First-principles data

compound, space group, functional, result
B2FeIr5Sc2, P4/mbm, r2SCAN, interband ε2 (0.5 eV) 27; interband ε2 (0.75 eV) 14; interband ε2 (1 eV) 19; interband ε2 (1.25 eV) 20; interband ε2 (1.5 eV) 26; interband ε2 (2 eV) 26
Al4La3Pd4, I-43m, r2SCAN, interband ε2 (0.5 eV) 98; interband ε2 (0.75 eV) 43; interband ε2 (1 eV) 29; interband ε2 (1.25 eV) 23; interband ε2 (1.5 eV) 21; interband ε2 (2 eV) 17
Sc3Sn, P63/mmc, r2SCAN, interband ε2 (3 eV) 9.2; interband ε2 (5 eV) 9.2
Ag3Se4Ti, P-43m, r²SCAN+rVV10, interband ε2 (0.5 eV) 4.3; interband ε2 (0.75 eV) 0.48; interband ε2 (1 eV) 0.00; interband ε2 (1.25 eV) 1.6; interband ε2 (1.5 eV) 2.6; interband ε2 (2 eV) 0.26